Computed values

compound & symmetry & system & functional & remark & result \\
\hline
Si$_4$C$_3$Ge & Pmn2$_1$ & - & optB88-vdW & - & average DOS within approximately ±0.4 eV of the Fermi level 0.122 states/eV per atom \\
HgZn$_4$Se$_2$Te$_3$ & Cm & - & r2SCAN+rVV10 & - & theoretical largest eigenvalue gap in the neighborhood of the Fermi level 0.209 eV; theoretical occupied-unoccupied gap 0.209 eV \\
In4BiSb3 & P-43m & - & GAM & - & volume per atom 39.8 Å^3/atom \\
Fe2Pt2Ni3 & C2/m & - & BEEF-vdW & - & total magnetic moment per atom 1.18 μB/atom \\
Sc$_4$BiTe$_3$ & Cmmm & - & AM05 & - & theoretical band gap E$_g$ 0.00 eV \\
In$_5$AlP$_4$Sb$_2$ & P3m1 & S substitutional on Sb (SSb) (site 1 of 2), 1-in-6 replacement & DFT-HSE06 & - & theoretical largest eigenvalue gap in the neighborhood of the Fermi level 0.205 eV; theoretical occupied-unoccupied gap 0.205 eV; cell spin magnetic moment 1 Bohr magnetons; largest atomic spin magnetic moment 0.191 Bohr magnetons \\
Pd$_2$AuAgSn$_4$ & P-3m1 & - & SevenNet-l3i5 (machine-learned potential) & - & E$_{form}$ -0.30 eV atom⁻¹ \\
BaY$_2$NiO$_5$ (100) surface & Immm & 7.5 Å slab & PBEsol+DMFT & not the ground state & highest long-lived on-site d-electron moment in the paramagnetic (PM) phase 1.890 Bohr magnetons; largest instantaneous d-shell magnetic moment 1.923 Bohr magnetons \\
Ti$_4$RuNi$_3$ & P4/mmm & Pt substitutional on Ni (PtNi) (site 2 of 3), 1-in-12 replacement & AM05 & doubtful: it includes the strain energy of another functional's geometry & substitution energy E$_{sub}$ -0.91 eV \\
Mg$_2$Cd$_3$S$_4$Se (100) surface & Imm2 & 8.2 Å slab & r2SCAN+rVV10 & - & ionization potential (IP) 6.39 eV \\
Y4AgAl3 & - & (110) film, about 10 Å thick, with Cd for the outermost Al & DFT-PBEsol & - & nearest-neighbor distance averaged over all atoms 3.040 Å; thickness excluding van der Waals radii 7.681 Å; d$_{NN}$ between a substituted site and the rest of the film 3.078 Å \\
RbTlS & P3m1 & (11-20) surface, 10.7 Å film & DFT-HSE06 & - & specific surface energy 0.20 J/m² \\